Calculated properties

1. orthorhombic nickel monosilicide (NiSi) [Pnma, orthorhombic], Zn diffusing by the vacancy mechanism, Si-substitutional, in a pair with V_Si, axes chosen so that c > a > b: DFT-r2SCAN (remark: not checked against measurements; activation energies built on it missed their lab check) migration energy along [010] 1.33 eV, Em (3D), upper bound 1.53 eV, peak energy of the highest impurity–vacancy exchange step, measured from the most strongly bound impurity–vacancy pair 0.51 eV
2. the Si vacancy on Si-terminated fluorite CoSi2(111), ideal cut, lowest-energy termination: DFT-PBEsol (remark: the same calculation in r2SCAN missed its lab check on pure metals' adatoms; this ideal face wouldn't be stable in equilibrium) migration energy barrier 1.11 eV, activation energy Q for diffusion, formation plus migration, at exact stoichiometry and 300 °C 2.58 eV
3. W adatom on Si-terminated W5Si3-type W5Si3(101), top atoms rearranged into the most stable geometry found in the bulk-terminated surface cell: RPBE (remark: the same calculation in r2SCAN missed its lab check on pure metals' adatoms; its lowest form is W on Si's site plus Si adatom; a lower path may exist; uses lower magnetic states in which it wasn't relaxed) migration barrier along [-1-11] 2.35 eV, sum of formation and migration energies for diffusion along [-1-11], stoichiometric composition at 300 °C 2.66 eV, diffusion barrier along [-1-11] measured from the lowest-energy metastable state on the pathway 1.74 eV, saddle-point energy for hopping along [-1-11], referenced to the unreconstructed defect 1.58 eV, diffusion barrier Em perpendicular to [-1-11] 2.57 eV, sum of formation and migration energies for diffusion across [-1-11], stoichiometric composition at 300 °C 2.88 eV
4. diffusion of the interstitial H along the Σ13 (510)[001] symmetric tilt grain boundary in rock-salt TiN: DFT-PBEsol (remark: not checked against measurements) migration barrier along [001] 0.90 eV
5. diffusion of the Si self-interstitial in bulk tetragonal MoSi2: RPBE (remark: the same calculation in r2SCAN missed its lab check) activation energy for migration 0.38 eV
6. orthorhombic Al2Ti [Cmmm, orthorhombic], complex of one Ti atom on an Al site and one Al vacancy, axes labelled so that a is shorter than b: DFT-PBEsol (remark: the same calculation in r2SCAN missed its lab check on diffusion in compounds) c-axis migration barrier 1.33 eV, Ea of diffusion along [001], formation energy included, stoichiometric material at 300 °C 4.06 eV
7. MgO [Fm-3m], P migration by the interstitial mechanism, path: the lowest for long-range travel, charge +3: DFT-HSE06 (remark: not checked against measurements) migration energy barrier 1.88 eV
8. Nb2N [P-31m], Ni migration by the interstitial mechanism: RPBE on r2SCAN geometries (remark: not checked against measurements) migration energy in the (001) plane 1.44 eV, barrier to long-range 3D migration 2.41 eV, E_sol of Ni at the highest saddle point (μ_Ni = E_bulk) 4.59 eV
9. trigonal ditantalum nitride (Ta2N) [P-31m, trigonal], Al_i migration: optB86b-vdW on r2SCAN geometries (remark: not checked against measurements) migration energy in the (001) plane 1.55 eV, barrier to long-range 3D migration 2.24 eV, E_sol of Al at the highest saddle point (μ_Al = E_bulk) 7.57 eV, relative energy of the true interstitial configuration, referenced to the most stable configuration with the atom on a host site 0.14 eV, Em for the direct interstitial mechanism, solute never residing on a host site 1.40 eV
10. monoclinic AlAu [P2_1/m, monoclinic], native Al interstitial, β = 92°: DFT-PBEsol (remark: the same calculation in r2SCAN missed its lab check on diffusion in compounds; a lower path may exist) Em across (100) 0.51 eV, Q = E_f + Em across (100), stoichiometric crystal, 300 °C 2.48 eV, migration energy along the b axis 0.12 eV, E_f + Em for diffusion along [010], stoichiometric crystal at 300 °C 2.09 eV, Em across (001) 0.83 eV, Q = E_f + Em across (001), stoichiometric crystal, 300 °C 2.80 eV
11. cubic gallium arsenide, Al_i migration, path: the lowest for long-range travel, charge +3: DFT-HSE06 migration energy barrier 0.96 eV
12. the Al adatom on Al-terminated CsCl-type RuAl(210), ideal cut, lowest-energy termination: DFT-PBEsol (remark: the same calculation in r2SCAN missed its lab check on pure metals' adatoms; uses lower magnetic states in which it wasn't relaxed) migration barrier along [001] 0.64 eV, sum of formation and migration energies for diffusion along [001], stoichiometric composition at 300 °C 0.93 eV
13. tetragonal N2TaTi [I4_1/amd, tetragonal], Ni diffusing by the vacancy mechanism, ordered compound, not a random alloy, X_N–V_N pair (X = migrating atom): optB86b-vdW on r2SCAN geometries (remark: not checked against measurements; activation energies built on it missed their lab check) migration energy in the (001) plane 2.78 eV, Em (3D), upper bound 2.84 eV, peak energy of the highest impurity–vacancy exchange step, measured from the most strongly bound impurity–vacancy pair 2.38 eV
14. cubic rhodium (Rh) [Fm-3m, cubic], Si diffusing by the vacancy mechanism, occupying the Rh lattice site, associated with a missing Rh atom: optB86b-vdW on r2SCAN geometries (remark: not checked against measurements) barrier to long-range 3D migration 1.21 eV, peak energy of the highest impurity–vacancy exchange step, measured from the most strongly bound impurity–vacancy pair 0.40 eV, solute–vacancy binding enthalpy at 0 K (positive when the pair is bound) 0.18 eV
15. 3C-SiC [F-43m], P migration by the interstitial mechanism, path: the lowest for long-range travel, charge +1: DFT-PBEsol (remark: a change of spin could lower the barrier; not checked against measurements) migration energy barrier 1.82 eV
16. diffusion of the pair of substitutional As and a vacancy on Si sites along the Σ13 (510)[001] symmetric tilt grain boundary in diamond-cubic Si, with charge 0: DFT-r2SCAN (remark: not checked against measurements; a lower path may exist) migration barrier along [1-50] 2.63 eV, excess migration barrier over bulk for the easiest direction 1.49 eV, migration barrier in the easiest direction minus the bulk's, plus the segregation energy 0.13 eV
17. cubic hafnium nitride (HfN) [Fm-3m, cubic], Zn diffusing by the vacancy mechanism, occupying the Hf lattice site, associated with a missing Hf atom: RPBE on r2SCAN geometries (remark: not checked against measurements; activation energies built on it missed their lab check) barrier to long-range 3D migration 3.52 eV, peak energy of the highest impurity–vacancy exchange step, measured from the most strongly bound impurity–vacancy pair 0.45 eV
18. bixbyite indium oxide, Ca_i migration, path: the lowest for long-range travel, charge +2: DFT-HSE06 (remark: not checked against measurements) migration energy barrier 1.36 eV, migration volume ΔVm = ∂Em/∂P 6.3 Å³, rate of change of the diffusion barrier with equibiaxial tensile strain in the (001) plane, lowest value over orientations -155 meV/%, dE_m/dε for in-plane biaxial strain, (001) plane (ε > 0 in tension, max. over orientations) 21 meV/%, minimum strain derivative of the migration barrier over orientations, uniaxial stress along [110] (tensile strain positive) -135 meV/%, max. dE_m/dε over orientations (uniaxial stress ∥ [110], tensile ε > 0) 61 meV/%
19. cubic AlSc [Pm-3m, cubic], Al vacancy defect: DFT-PBEsol (remark: the same calculation in r2SCAN missed its lab check on diffusion in compounds) migration energy barrier 1.99 eV, sum of defect formation energy and migration barrier, stoichiometric crystal at 300 °C 3.08 eV
20. WSi2 [I4/mmm], Ti migration by the interstitial mechanism: PBEsol on r2SCAN geometries (remark: not checked against measurements) migration energy in the (001) plane 0.99 eV, Em (3D), upper bound 2.94 eV
21. tetragonal N5Ta4 [I4/m, tetragonal], Cu_i migration: DFT-r2SCAN (remark: not checked against measurements; a lower path may be missing) migration energy along [001] 4.18 eV, Em (3D), upper bound 4.78 eV, E_sol of Cu at the highest saddle point (μ_Cu = E_bulk) 6.70 eV
22. cubic scandium trialuminide (Al3Sc) [Pm-3m, cubic], Si diffusing by the vacancy mechanism, occupying the Al lattice site, associated with a missing Al atom: RPBE on r2SCAN geometries (remark: not checked against measurements; activation energies built on it missed their lab check) barrier to long-range 3D migration 1.02 eV, peak energy of the highest impurity–vacancy exchange step, measured from the most strongly bound impurity–vacancy pair 0.93 eV
23. diffusion of the Sc vacancy along the coincidence interface of Al3Sc(111) with N-terminated TiN(111), 1:4 surface unit cells, twist angle 0°, in-plane strain in TiN of -3.4% and -3.4%: DFT-PBEsol (remark: the same calculation in r2SCAN missed its lab check; an idealized interface) migration barrier along [10-1] 2.64 eV, migration barrier along [-12-1] 2.64 eV, excess migration barrier over bulk for the easiest direction -0.88 eV, migration barrier in the easiest direction minus the bulk's, plus the segregation energy -1.14 eV
24. alpha-alumina, Zn_i migration, path: the lowest for long-range travel, charge +2: DFT-PBEsol (remark: not checked against measurements) migration energy barrier 2.30 eV